Calculated properties

formula & symmetry & functional & remark & result \\
\hline
gold indium tin antimonide Au₂In₂SnSb & Amm2, No. 38 & DFT (PBEsol) & - & V/N 24.3 Å^3/atom \\
TaSSe & P3m1, No. 156 & DFT (PBEsol) & doubtful & DOS within ~0.4 eV of EF 0.638 states/eV per atom \\